DFT results

| formula | symmetry | system | theory | volume per atom [Å^3/atom] |
|---|---|---|---|---|
| Ag2TiWO6 | R3 | at 6 GPa | SevenNet-0+D3(BJ) (machine-learned potential) | 12.4 |
| HfZr2Ti3N6 | P3m1 | +1% biaxial strain in the (11-20) plane | PBE | 11.0 |
| TmFe2Co4Al6 | Immm | - | PBE | 13.6 |
| Hf4AgCu | No. 12 | - | MACE-MPA-0 (machine-learned potential) | 19.7 |